[DD-PBE0 on HSE06 geometries] rutile stannic oxide, vacancy–Al defect pair (V_O–Al_Sn), charge +2, spin 1/2, about Cs symmetry, nucleus: Sn with 6 O at 2.02 to 2.24 Å, 2.24 Å from the atom with the most spin (remark: the isotropic part lacks core polarization): isotropic component of the tin-119 hyperfine tensor = 98.8 MHz, ¹¹⁹Sn dipolar hyperfine coupling T (A∥ = a_iso + 2T) = 5.82 MHz